Simulation summary

We ran DD-r2SCANH with spin-orbit coupling on NaNbO3 in Pbcm and found that its DD-r2SCANH minimum direct gap minus fundamental gap is 0.00 eV.
We ran DD-r2SCANH on TiO2 in Pnma and found that its DD-r2SCANH minimum direct gap minus fundamental gap is 0.18 eV.
We ran DD-r2SCANH with spin-orbit coupling on Mg4Nb2O9 in P-3c1 and found that its DD-r2SCANH minimum direct gap minus fundamental gap is 0.00 eV.
When LiTlBr4 in No. 82 is calculated with DD-r2SCANH with spin-orbit coupling, the DD-r2SCANH minimum direct gap minus fundamental gap is 0.00 eV.
When NbVO5 in No. 85 is calculated with DD-r2SCANH with spin-orbit coupling, the DD-r2SCANH minimum direct gap minus fundamental gap is 0.07 eV.
When GaAlO3 in No. 161 is calculated with DD-r2SCANH with spin-orbit coupling, the DD-r2SCANH minimum direct gap minus fundamental gap is 0.08 eV.
When beta-TeO3 is calculated with DD-r2SCANH with spin-orbit coupling, the DD-r2SCANH minimum direct gap minus fundamental gap is 0.01 eV.
We ran DD-r2SCANH with spin-orbit coupling on LuZrO3F in P21 and found that its DD-r2SCANH minimum direct gap minus fundamental gap is 0.03 eV.
We ran DD-r2SCANH with spin-orbit coupling on BaCO3 in No. 59 and found that its DD-r2SCANH minimum direct gap minus fundamental gap is 0.08 eV.
We ran DD-r2SCANH on Al2O3 in No. 38 and found that its DD-r2SCANH minimum direct gap minus fundamental gap is 0.06 eV.
When AlPO4 in No. 217 is calculated with DD-r2SCANH, the DD-r2SCANH minimum direct gap minus fundamental gap is 0.00 eV.
We ran DD-r2SCANH with spin-orbit coupling on ZnAl2Se4 in P-42c and found that its DD-r2SCANH minimum direct gap minus fundamental gap is 0.00 eV.
We ran DD-r2SCANH with spin-orbit coupling on Cu3VO4 in No. 121 and found that its DD-r2SCANH minimum direct gap minus fundamental gap is 0.16 eV.
We ran DD-r2SCANH with spin-orbit coupling on beta-Ge3N4 and found that its DD-r2SCANH minimum direct gap minus fundamental gap is 0.00 eV.
We ran DD-r2SCANH with spin-orbit coupling on Rb4NaGeO3(NH)(NH2) in No. 2 and found that its DD-r2SCANH minimum direct gap minus fundamental gap is 0.03 eV.
When CaSeO4 in No. 46 is calculated with DD-r2SCANH with spin-orbit coupling, the DD-r2SCANH minimum direct gap minus fundamental gap is 0.12 eV.
When BaCeN2 in No. 194 is calculated with DD-r2SCANH with spin-orbit coupling, the DD-r2SCANH minimum direct gap minus fundamental gap is 0.16 eV.
We ran DD-r2SCANH with spin-orbit coupling on BiNbO4 in No. 173 and found that its DD-r2SCANH minimum direct gap minus fundamental gap is 0.00 eV.
We ran DD-r2SCANH on AlN in No. 205 and found that its DD-r2SCANH minimum direct gap minus fundamental gap is 0.00 eV.
We ran DD-r2SCANH with spin-orbit coupling on BaMgTiTe4 in No. 82 and found that its DD-r2SCANH minimum direct gap minus fundamental gap is 0.00 eV.
When Ag2TiO3 in Cmc21 is calculated with DD-r2SCANH with spin-orbit coupling, the DD-r2SCANH minimum direct gap minus fundamental gap is 0.64 eV.
When beta-Ag3VO4 is calculated with DD-r2SCANH with spin-orbit coupling, the DD-r2SCANH minimum direct gap minus fundamental gap is 0.33 eV.
When thortveitite-type Sc2Si2O7 is calculated with DD-r2SCANH, the DD-r2SCANH minimum direct gap minus fundamental gap is 0.20 eV.
When LiPaUO6 in No. 12 is calculated with DD-r2SCANH with spin-orbit coupling, the DD-r2SCANH minimum direct gap minus fundamental gap is 0.00 eV.